Simulation summary

As substituting for Si at the Σ9 (221)[1-10] symmetric tilt grain boundary in diamond-cubic Si, substituting for Si 1.2 Å from the boundary plane, charge state +1, 1 solute per 1.33 nm² / r2SCAN meta-GGA (remark: not checked against measurements; no finite-size charge correction) / segregation energy from a substitutional site in bulk Si (negative if bound): -0.07 eV